Computed values

When Te vacancy in CdZnTe2 (Cm) (site 2a at 0.31 0 0.32) is calculated with DD-RSH-CAM (remark: further charges may be stable), the E(+2/0) - E<sub>VBM</sub> is 1.01 eV and the E<sub>CBM</sub> - E(+2/0) is 1.27 eV.